Crystal & System & Functional & Remark & ¹⁷O C_Q [MHz] & Asymmetry parameter η of the electric field gradient tensor \\
\hline
amorphous InGaZnO4 of low density (5.24 g/cm³) & O atom (bonded to 3 In and 1 Zn; 2.65 Å from the defect) at an O vacancy holding one H (charge +1; as H on metal; the missing O was bonded to 2 In and 2 Zn; nearest metals In at 2.2 Å, Zn at 2.3 Å, Zn at 3.2 Å, In at 3.3 Å and Ga at 3.5 Å) & DFT (r2SCAN) & such values missed their lab check; a learned potential made the glass; includes a lasting rearrangement of the glass; the sign means little, as η is near 1 & 1.84 & 0.93 \\